{"compound": "reaction Al(Me-amd)(CH3)* → Al(CH3)* + Me-amd* on Rh(111)", "system": "Me-amd: N,N'-dimethylacetamidinate", "method": "harmonic transition-state theory on optB88-vdW//rev-vdW-DF2", "remark": "the same calculation in rev-vdW-DF2 missed its lab check on barriers", "log₁₀ of the forward rate constant k_f (s⁻¹) at 200 °C": 9.1, "log₁₀ of the forward rate constant k_f (s⁻¹) at 300 °C": 9.9, "log₁₀ of the forward rate constant k_f (s⁻¹) at 400 °C": 10.5, "log10(k_rev/s⁻¹) at 300 °C, per site at unit coverages": 10.8}
{"compound": "the reaction RuCl(CO)3* → RuCl(CO)2* + CO* on Ru(0001)", "method": "harmonic transition-state theory on RPBE//rev-vdW-DF2", "remark": "an earlier saddle may be higher", "log₁₀ of the forward rate constant k_f (s⁻¹) at 200 °C": 11.3, "log₁₀ of the forward rate constant k_f (s⁻¹) at 300 °C": 11.8, "log₁₀ of the forward rate constant k_f (s⁻¹) at 400 °C": 12.2, "log10(k_rev/s⁻¹) at 300 °C, per site at unit coverages": 9.7}
{"compound": "scission of surface-bound Al(CH2CHCH2)(CH3) into surface-bound Al(CH2CHCH2) and CH3 on the Al/Ni termination of NiAl(110)", "method": "harmonic transition-state theory on RPBE//rev-vdW-DF2", "log₁₀ of the forward rate constant k_f (s⁻¹) at 200 °C": 5.6, "log₁₀ of the forward rate constant k_f (s⁻¹) at 300 °C": 6.8, "log₁₀ of the forward rate constant k_f (s⁻¹) at 400 °C": 7.7, "log10(k_rev/s⁻¹) at 300 °C, per site at unit coverages": 11.6}
{"compound": "reaction Si2* → 2 Si* on Si-terminated PtSi(011) (axes b < a < c)", "method": "harmonic transition-state theory on r2SCAN+rVV10//rev-vdW-DF2", "remark": "the same calculation in rev-vdW-DF2 missed its lab check on barriers", "log₁₀ of the forward rate constant k_f (s⁻¹) at 200 °C": 6.9, "log₁₀ of the forward rate constant k_f (s⁻¹) at 300 °C": 7.9, "log₁₀ of the forward rate constant k_f (s⁻¹) at 400 °C": 8.7, "log10(k_rev/s⁻¹) at 300 °C, per site at unit coverages": 8.6}
{"compound": "reaction Ti(N(CH3)2)2Cl* + Al(CH3)2Cl2* → Ti(N(CH3)2)2(CH3)Cl* + Al(CH3)Cl2* on Al-terminated Al3Ti(110)", "method": "harmonic transition-state theory on optB88-vdW//rev-vdW-DF2", "remark": "the same calculation in rev-vdW-DF2 missed its lab check on barriers; only an estimate, as no saddle converged", "200 °C forward rate constant per site at unit coverages, log10(k/s⁻¹)": -3.7, "300 °C forward rate constant per site at unit coverages, log10(k/s⁻¹)": -1.1, "400 °C forward rate constant per site at unit coverages, log10(k/s⁻¹)": 0.8, "log10(k_rev/s⁻¹) at 300 °C, per site at unit coverages": 0.7}
{"compound": "*CH3CHCH2 → *CH3CHCH + *H on C54-TiSi2(111) (Si-terminated)", "method": "harmonic transition-state theory on optB88-vdW//rev-vdW-DF2", "remark": "the same calculation in rev-vdW-DF2 missed its lab check on barriers", "log₁₀ of the forward rate constant k_f (s⁻¹) at 200 °C": 6.0, "log₁₀ of the forward rate constant k_f (s⁻¹) at 300 °C": 7.3, "log₁₀ of the forward rate constant k_f (s⁻¹) at 400 °C": 8.2, "log10(k_rev/s⁻¹) at 300 °C, per site at unit coverages": 6.4, "log10 of the reactive sticking probability at 300 °C": -4.6}
{"compound": "*CH3CN → *CH2CN + *H on the Ni/Si-terminated NiSi(111) facet", "method": "harmonic transition-state theory on RPBE//rev-vdW-DF2", "log₁₀ of the forward rate constant k_f (s⁻¹) at 200 °C": 1.3, "log₁₀ of the forward rate constant k_f (s⁻¹) at 300 °C": 3.3, "log₁₀ of the forward rate constant k_f (s⁻¹) at 400 °C": 4.7, "log10(k_rev/s⁻¹) at 300 °C, per site at unit coverages": 2.6, "log10 of the reactive sticking probability at 300 °C": -7.3}
{"compound": "reaction (CH3)3CN* + O* → CH3C(CH2)(CH3)N* + OH* on the Mo(321) surface", "method": "harmonic transition-state theory on rev-vdW-DF2", "remark": "this method missed its lab check on barriers", "200 °C forward rate constant per site at unit coverages, log10(k/s⁻¹)": -0.8, "300 °C forward rate constant per site at unit coverages, log10(k/s⁻¹)": 1.4, "400 °C forward rate constant per site at unit coverages, log10(k/s⁻¹)": 3.0, "log10(k_rev/s⁻¹) at 300 °C, per site at unit coverages": 2.4}
{"compound": "reaction SiCl3CH2CHCH2* → CH2CHCH2* + SiCl3* on Si-terminated MnP-type RhSi(011) (axes b < a < c)", "method": "harmonic transition-state theory on optB88-vdW//rev-vdW-DF2", "remark": "the same calculation in rev-vdW-DF2 missed its lab check on barriers", "log₁₀ of the forward rate constant k_f (s⁻¹) at 200 °C": -0.1, "log₁₀ of the forward rate constant k_f (s⁻¹) at 300 °C": 2.4, "log₁₀ of the forward rate constant k_f (s⁻¹) at 400 °C": 4.1, "log10(k_rev/s⁻¹) at 300 °C, per site at unit coverages": -4.6, "log10 of the reactive sticking probability at 300 °C": -6.5}
{"compound": "the reaction CH2CH(CH2)OH* → CH2C(CH2)OH* + H* on Ir(111)", "method": "harmonic transition-state theory on optB88-vdW//rev-vdW-DF2", "remark": "the same calculation in rev-vdW-DF2 missed its lab check on barriers", "log₁₀ of the forward rate constant k_f (s⁻¹) at 200 °C": 8.4, "log₁₀ of the forward rate constant k_f (s⁻¹) at 300 °C": 9.4, "log₁₀ of the forward rate constant k_f (s⁻¹) at 400 °C": 10.0, "log10(k_rev/s⁻¹) at 300 °C, per site at unit coverages": 5.7}
{"compound": "Langmuir–Hinshelwood step SiN(CH3)2* + H* → HN(CH3)2* + Si* on Si-terminated Mo3Si(110)", "method": "harmonic transition-state theory on r2SCAN+rVV10//rev-vdW-DF2", "remark": "the same calculation in rev-vdW-DF2 missed its lab check on barriers", "200 °C forward rate constant per site at unit coverages, log10(k/s⁻¹)": 0.7, "300 °C forward rate constant per site at unit coverages, log10(k/s⁻¹)": 3.0, "400 °C forward rate constant per site at unit coverages, log10(k/s⁻¹)": 4.6, "log10(k_rev/s⁻¹) at 300 °C, per site at unit coverages": 0.7}
{"compound": "the reaction cyclo[CCCH2CCHCHCHCH]* → cyclo[CCCH2CCCHCHCH]* + H* on Al/Ir-terminated IrAl(110)", "method": "harmonic transition-state theory on r2SCAN+rVV10//rev-vdW-DF2", "remark": "the same calculation in rev-vdW-DF2 missed its lab check on barriers", "log₁₀ of the forward rate constant k_f (s⁻¹) at 200 °C": 5.4, "log₁₀ of the forward rate constant k_f (s⁻¹) at 300 °C": 6.8, "log₁₀ of the forward rate constant k_f (s⁻¹) at 400 °C": 7.9, "log10(k_rev/s⁻¹) at 300 °C, per site at unit coverages": -1.0}
{"compound": "the reaction Mo(NH)Br2* → Mo(HBr)NBr* on Mo/N-terminated β-Mo2N(001)", "method": "harmonic transition-state theory on rev-vdW-DF2", "remark": "this method missed its lab check on barriers", "log₁₀ of the forward rate constant k_f (s⁻¹) at 200 °C": -10.5, "log₁₀ of the forward rate constant k_f (s⁻¹) at 300 °C": -6.1, "log₁₀ of the forward rate constant k_f (s⁻¹) at 400 °C": -3.1, "log10 of the reverse rate coefficient in s⁻¹ at 300 °C": 7.2}
{"compound": "reaction Ni(tmeda)Cl2* + H* → Ni(tmeda)Cl* + HCl* on Si-terminated NiSi2(111)", "system": "tmeda: tetramethylethylenediamine", "method": "harmonic transition-state theory on r2SCAN+rVV10//rev-vdW-DF2", "remark": "the same calculation in rev-vdW-DF2 missed its lab check on barriers; a lower path, on which other bonds change too, may exist; only an estimate, as no saddle converged; further bonds break past the saddle", "200 °C forward rate constant per site at unit coverages, log10(k/s⁻¹)": 1.8, "300 °C forward rate constant per site at unit coverages, log10(k/s⁻¹)": 3.9, "400 °C forward rate constant per site at unit coverages, log10(k/s⁻¹)": 5.4, "log10(k_rev/s⁻¹) at 300 °C, per site at unit coverages": 3.0}
{"compound": "CH4_ads → CH3_ads + H_ads step on the Ru/Si-terminated surface of CsCl-type RuSi(110)", "method": "harmonic transition-state theory on optB88-vdW//rev-vdW-DF2", "remark": "the same calculation in rev-vdW-DF2 missed its lab check on barriers", "log₁₀ of the forward rate constant k_f (s⁻¹) at 200 °C": -0.2, "log₁₀ of the forward rate constant k_f (s⁻¹) at 300 °C": 1.7, "log₁₀ of the forward rate constant k_f (s⁻¹) at 400 °C": 3.0, "log10(k_rev/s⁻¹) at 300 °C, per site at unit coverages": 7.9, "log10 of the reactive sticking probability at 300 °C": -9.5}
{"compound": "elementary step Co(CO)* → Co* + CO* on the Al/Co-terminated CoAl(110) slab", "method": "harmonic transition-state theory on rev-vdW-DF2", "remark": "this method missed its lab check on barriers; the program warned about an electronic state", "log₁₀ of the forward rate constant k_f (s⁻¹) at 200 °C": 11.8, "log₁₀ of the forward rate constant k_f (s⁻¹) at 300 °C": 11.9, "log₁₀ of the forward rate constant k_f (s⁻¹) at 400 °C": 12.0, "log10(k_rev/s⁻¹) at 300 °C, per site at unit coverages": 7.5}
{"compound": "cleavage of hydrogen from surface-bound SiH3F, with SiH2F and H both staying adsorbed, on tetragonal WSi2(112) terminated by silicon", "method": "harmonic transition-state theory on r2SCAN+rVV10//rev-vdW-DF2", "remark": "the same calculation in rev-vdW-DF2 missed its lab check on barriers", "log₁₀ of the forward rate constant k_f (s⁻¹) at 200 °C": 9.4, "log₁₀ of the forward rate constant k_f (s⁻¹) at 300 °C": 9.7, "log₁₀ of the forward rate constant k_f (s⁻¹) at 400 °C": 9.9, "log10(k_rev/s⁻¹) at 300 °C, per site at unit coverages": -0.7, "log10 of the reactive sticking probability at 300 °C": -2.7}
{"compound": "reaction cyclo[CH2CH2CH2CH2CHCH]* → cyclo[CH2CH2CH2CHCHCH]* + H* on Al-terminated γ-TiAl(110)", "method": "harmonic transition-state theory on RPBE//rev-vdW-DF2", "remark": "the reactant is unbound in this method, so this means little", "log₁₀ of the forward rate constant k_f (s⁻¹) at 200 °C": -1.4, "log₁₀ of the forward rate constant k_f (s⁻¹) at 300 °C": 1.0, "log₁₀ of the forward rate constant k_f (s⁻¹) at 400 °C": 2.7}
{"compound": "WO(OH)* → WO2* + H* on W(110)", "method": "harmonic transition-state theory on RPBE//rev-vdW-DF2", "log₁₀ of the forward rate constant k_f (s⁻¹) at 200 °C": 7.3, "log₁₀ of the forward rate constant k_f (s⁻¹) at 300 °C": 8.3, "log₁₀ of the forward rate constant k_f (s⁻¹) at 400 °C": 9.1, "log10(k_rev/s⁻¹) at 300 °C, per site at unit coverages": 1.3}
{"compound": "SiH2SiH2* → 2 SiH2* on the Si-terminated TiSi(210) surface (b < c < a)", "method": "harmonic transition-state theory on optB88-vdW//rev-vdW-DF2", "remark": "the same calculation in rev-vdW-DF2 missed its lab check on barriers; the saddle has no imaginary mode on a rigid slab", "log₁₀ of the forward rate constant k_f (s⁻¹) at 200 °C": 4.9, "log₁₀ of the forward rate constant k_f (s⁻¹) at 300 °C": 6.3, "log₁₀ of the forward rate constant k_f (s⁻¹) at 400 °C": 7.4, "log10(k_rev/s⁻¹) at 300 °C, per site at unit coverages": 9.2}
{"compound": "bond scission in CNH* yielding CN* + H* on hexagonal MoSi2(10-11) terminated by Si atoms", "method": "harmonic transition-state theory on optB88-vdW//rev-vdW-DF2", "remark": "the same calculation in rev-vdW-DF2 missed its lab check on barriers", "log₁₀ of the forward rate constant k_f (s⁻¹) at 200 °C": 2.2, "log₁₀ of the forward rate constant k_f (s⁻¹) at 300 °C": 4.1, "log₁₀ of the forward rate constant k_f (s⁻¹) at 400 °C": 5.5}
{"compound": "Ta(C2H4)I4* dissociation to TaI4* + C2H4* on Al3Ta(110)-Al", "method": "harmonic transition-state theory on optB88-vdW//rev-vdW-DF2", "remark": "the same calculation in rev-vdW-DF2 missed its lab check on barriers", "log₁₀ of the forward rate constant k_f (s⁻¹) at 200 °C": 10.2, "log₁₀ of the forward rate constant k_f (s⁻¹) at 300 °C": 10.6, "log₁₀ of the forward rate constant k_f (s⁻¹) at 400 °C": 11.0, "log10(k_rev/s⁻¹) at 300 °C, per site at unit coverages": 2.6}
{"compound": "dissociation of adsorbed cyclo[CH(SiH)CHCHCHCH] into adsorbed Cp and SiH on Si-terminated IrSi(011) (lattice parameters b < a < c)", "method": "harmonic transition-state theory on optB88-vdW//rev-vdW-DF2", "remark": "the same calculation in rev-vdW-DF2 missed its lab check on barriers; the saddle has no imaginary mode on a rigid slab", "log₁₀ of the forward rate constant k_f (s⁻¹) at 200 °C": 7.1, "log₁₀ of the forward rate constant k_f (s⁻¹) at 300 °C": 8.2, "log₁₀ of the forward rate constant k_f (s⁻¹) at 400 °C": 8.9, "log10(k_rev/s⁻¹) at 300 °C, per site at unit coverages": 10.4}
{"compound": "CFCO* → CCO* + F* on Cu(111)", "method": "harmonic transition-state theory on r2SCAN+rVV10//rev-vdW-DF2", "remark": "the same calculation in rev-vdW-DF2 missed its lab check on barriers", "log₁₀ of the forward rate constant k_f (s⁻¹) at 200 °C": 8.7, "log₁₀ of the forward rate constant k_f (s⁻¹) at 300 °C": 9.6, "log₁₀ of the forward rate constant k_f (s⁻¹) at 400 °C": 10.2, "log10(k_rev/s⁻¹) at 300 °C, per site at unit coverages": -5.6}
{"compound": "the reaction Ta(CH3)2NCl2* → Ta(CH3)2Cl2* + N* on N-terminated ε-TaN(10-11)", "method": "harmonic transition-state theory on r2SCAN+rVV10//rev-vdW-DF2", "remark": "the same calculation in rev-vdW-DF2 missed its lab check on barriers; a lower path, on which other bonds change too, may exist; the barrier may be too low, as DFT didn't follow the whole path", "log₁₀ of the forward rate constant k_f (s⁻¹) at 200 °C": -5.1, "log₁₀ of the forward rate constant k_f (s⁻¹) at 300 °C": -2.0, "log₁₀ of the forward rate constant k_f (s⁻¹) at 400 °C": 0.2, "log10(k_rev/s⁻¹) at 300 °C, per site at unit coverages": 2.2}
{"compound": "the reaction CN* → C* + N* on Ni(111)", "method": "harmonic transition-state theory on optB88-vdW//rev-vdW-DF2", "remark": "the same calculation in rev-vdW-DF2 missed its lab check on barriers", "log₁₀ of the forward rate constant k_f (s⁻¹) at 200 °C": -7.3, "log₁₀ of the forward rate constant k_f (s⁻¹) at 300 °C": -3.9, "log₁₀ of the forward rate constant k_f (s⁻¹) at 400 °C": -1.4, "log10(k_rev/s⁻¹) at 300 °C, per site at unit coverages": 0.9}
{"compound": "CHOH(a) → COH(a) + H(a) on the Si-terminated (111) face of CoSi2", "method": "harmonic transition-state theory on RPBE//rev-vdW-DF2", "log₁₀ of the forward rate constant k_f (s⁻¹) at 200 °C": 1.2, "log₁₀ of the forward rate constant k_f (s⁻¹) at 300 °C": 3.2, "log₁₀ of the forward rate constant k_f (s⁻¹) at 400 °C": 4.7, "log10(k_rev/s⁻¹) at 300 °C, per site at unit coverages": 5.2}
{"compound": "reaction Al(Me-amd)(CH3)2* → Al(CH3)2* + Me-amd* on Al-terminated RuAl(100)", "system": "Me-amd: N,N'-dimethylacetamidinate", "method": "harmonic transition-state theory on optB88-vdW//rev-vdW-DF2", "remark": "the same calculation in rev-vdW-DF2 missed its lab check on barriers", "log₁₀ of the forward rate constant k_f (s⁻¹) at 200 °C": 6.1, "log₁₀ of the forward rate constant k_f (s⁻¹) at 300 °C": 7.7, "log₁₀ of the forward rate constant k_f (s⁻¹) at 400 °C": 8.8, "log10(k_rev/s⁻¹) at 300 °C, per site at unit coverages": 7.2, "log10 of the reactive sticking probability at 300 °C": 0.0}
{"compound": "the reaction Co(CH2CHCH2)* + O* → Co* + CH2CHCH2O* on Co(0001)", "method": "harmonic transition-state theory on rev-vdW-DF2", "remark": "this method missed its lab check on barriers; the saddle is only one stage's, and another may be higher; DFT didn't follow the whole path", "200 °C forward rate constant per site at unit coverages, log10(k/s⁻¹)": -3.7, "300 °C forward rate constant per site at unit coverages, log10(k/s⁻¹)": -0.8, "400 °C forward rate constant per site at unit coverages, log10(k/s⁻¹)": 1.3, "log10(k_rev/s⁻¹) at 300 °C, per site at unit coverages": 5.5}
{"compound": "CHCCC(ads) → CCC(ads) + CH(ads) on Al-terminated theta-CuAl2(001)", "method": "harmonic transition-state theory on optB88-vdW//rev-vdW-DF2", "remark": "the same calculation in rev-vdW-DF2 missed its lab check on barriers; the surface itself rearranges", "log₁₀ of the forward rate constant k_f (s⁻¹) at 200 °C": -3.2, "log₁₀ of the forward rate constant k_f (s⁻¹) at 300 °C": -0.3, "log₁₀ of the forward rate constant k_f (s⁻¹) at 400 °C": 1.7, "log10(k_rev/s⁻¹) at 300 °C, per site at unit coverages": -1.1}